{"compound": "YWN3", "space_group": "Pm, no. 6", "system": "P_{N} (site 2 of 3), 1 in 21", "method": "optB88-vdW", "computed maximum gap around the Fermi energy [eV]": 0.841, "computed HOMO-LUMO gap [eV]": 0.841}
{"compound": "Sc4SbTe3S", "space_group": "Cm", "method": "r2SCAN", "average distance from Te to its 4 nearest neighbors [Å]": 2.915, "average distance from S to its 4 nearest neighbors [Å]": 2.690}
{"compound": "ordered Sr0.5Ca0.5CuAs", "space_group": "P-3m1, no. 164", "system": "Te_{As}, 1 in 8", "method": "r²SCAN+D3(BJ)-ATM", "energy of substitution [eV]": 0.7}
{"compound": "FeCo4Ge", "space_group": "C2/m, no. 12", "method": "SevenNet-l3i5 (machine-learned potential)", "formation energy per atom [eV/atom]": -0.1}
{"compound": "Ag5Cu", "space_group": "P-3m1", "system": "Mn substituting for Cu, 1 in 4", "method": "r²SCAN+rVV10", "remark": "doubtful", "energy of substitution [eV]": -0.3}
{"compound": "Y7Pd2Se2", "space_group": "Imm2, no. 44", "system": "(010) slab, 22.7 Å film", "method": "PBEsol", "E_surf [J/m2]": 1.5}
{"compound": "Ba2Pd6GeAs", "space_group": "R-3m, no. 166", "system": "neutral Va_{Ba}, 30-atom cell", "method": "PBEsol", "mean outward NN displacement Δr around the defect [Å]": -0.047, "maximum displacement of a host atom from its unrelaxed position [Å]": 0.473}
{"compound": "Sr2TaN3", "space_group": "C2/c", "system": "Se substituting for N (site 1 of 4), 1 in 12", "method": "mTASK", "computed maximum gap around the Fermi energy [eV]": 2.124, "computed HOMO-LUMO gap [eV]": 0.921}
{"compound": "ilmenite CdSnO3", "space_group": "R-3", "system": "Ir substituting for Cd, 1 in 8", "method": "r2SCAN", "energy of substitution [eV]": 4.1}
{"compound": "Bi2Si3O9", "space_group": "P63/m", "system": "Re substituting for Si, 1 in 6", "method": "r2SCAN", "total spin magnetic moment of the cell [μ_B]": 1}
{"compound": "zircon-type thulium vanadate", "system": "(100) slab, 3.5 Å film", "method": "PBEsol+SOC", "E_surf [J/m2]": 0.6}
{"compound": "B5P2As2Sb", "space_group": "R3m, no. 160", "system": "Si_{As} (site 2 of 2), 1 in 6", "method": "OFR2", "energy of substitution [eV]": 0.6}
{"compound": "Mg3SSe2", "space_group": "Cc, no. 9", "system": "Cl_{S}, 1 in 6", "method": "PBEsol", "remark": "doubtful", "energy of substitution [eV]": 1.3}
{"compound": "TiCu2F8", "space_group": "P-3m1", "method": "mBEEF", "total magnetic moment per atom [μB per atom]": 0.2}
{"compound": "YScPd2Ga2", "space_group": "P-3m1, no. 164", "system": "(11-20) slab, 6.6 Å film", "method": "PET-OMAD-S (machine-learned potential)", "E_surf [J/m2]": 1.5}
{"compound": "W3VS7Se", "space_group": "P3m1, no. 156", "system": "Te_{Se}, 1 in 4", "method": "LDA", "near-Fermi-level density of states (DOS, window half-width ≈ 0.4 eV) [states/eV per atom]": 0.252, "total spin magnetic moment of the cell [μ_B]": 0.036, "highest spin moment of any atom [μ_B]": 0.008}
{"compound": "beta-Al2TiO5", "space_group": "Cmcm", "method": "HSE06", "computed maximum gap around the Fermi energy [eV]": 4.712, "computed HOMO-LUMO gap [eV]": 4.712}
{"compound": "Cu2HfS2Se", "space_group": "C2/m, no. 12", "system": "(100) slab, 9.2 Å film", "method": "r²SCAN+SOC", "CBM depth below vacuum [eV]": 3.6}
{"compound": "Ti3Sb", "space_group": "Pm-3n", "system": "Sn substituting for Sb, 1 in 8", "method": "LDA", "remark": "doubtful: it includes the strain energy of another functional's geometry", "energy of substitution [eV]": 0.4}
{"compound": "HfTaCN", "space_group": "P3m1, no. 156", "method": "r2SCAN", "a-axis lattice constant [Å]": 3.110, "c-axis length [Å]": 5.435, "crystal density [g cm⁻³]": 14.06, "average distance from each atom to its closest neighbor [Å]": 2.227, "closest atom–atom distance [Å]": 2.200}
{"compound": "YMn2Ge2", "space_group": "I4/mmm, no. 139", "system": "neutral Va_{Ge}, 25-atom cell", "method": "PBEsol+DMFT", "largest long-lived d-shell local moment in the paramagnetic state [μ_B]": 3.485, "largest unscreened (instantaneous) d-shell local moment [μ_B]": 3.645}
{"compound": "PtAuSn4", "space_group": "P4/mmm, no. 123", "system": "(101) slab, 7.6 Å film", "method": "N12", "remark": "doubtful: it includes the strain energy of another functional's geometry", "E_surf [J/m2]": 0.4}
{"compound": "YZnSn2", "system": "(100)-oriented slab, about 9 Å thick, with In for the outermost Sn", "method": "SG4", "computed band gap [eV]": 0.0}
{"compound": "Mg2AuSn", "space_group": "P4/mmm, no. 123", "method": "PET-OMat-S (machine-learned potential)", "bulk modulus B0 [GPa]": 53}